Computed values

Formula	Space group	Functional	Volume [Å³/atom]
Na₆TaNbSe₈	No. 81	HSE06	26.4
Tl4Ca3O9	C2/m	r2SCAN	13.9